crystal; symmetry; theory; electrical resistivity at 300 K [μΩ·cm]
tantalum zirconium vanadium nitride Ta2ZrV2N5; P3m1, #156; DFT (r2SCAN); 32.7